Task: estimate the AM05 result for monoclinic BaSr2Ca2Te5 (barium strontium calcium telluride) in C2/m (remark: doubtful: it includes the strain energy of another functional's geometry).
Answer: alloy formation enthalpy from the C2/m parent compounds BaCa4Te5 and BaSr4Te5 6.902 meV per atom

Q: What does rev-vdW-DF2 give for trigonal Hf2S2Se4Ti in P3m1 (-1.5% equibiaxial strain in (0001))?
A: The electronic DOS in a window of about ±0.2 eV centered on the Fermi energy is 0.146 states/eV per atom.

Q: What does TASK give for CsSnTe3 in P-1?
A: The average electron effective mass is 0.62 m_0.

Task: estimate the SevenNet-0 (machine-learned potential) result for Mn4Fe2AlPb in I4/mmm.
Answer: atomic volume 13.5 Å3/atom

Task: estimate the rev-vdW-DF2 result for tetragonal AsLaRu2Si in I4mm (under 6 GPa).
Answer: electronic DOS in a window of about ±0.2 eV centered on the Fermi energy 0.420 states/eV per atom

Task: estimate the DFT-PBEsol result for monoclinic molybdenum diphosphide (MoP2) in C2/m.
Answer: θ_D from elastic constants 618.4 K

Task: estimate the DFT (r2SCAN) result for Rb2GeSeTe in P21/m.
Answer: ε(0) 9.3

Task: estimate the HSE06+BSE result for Al3P2As in P3m1.
Answer: n_BSE(589 nm) 3.215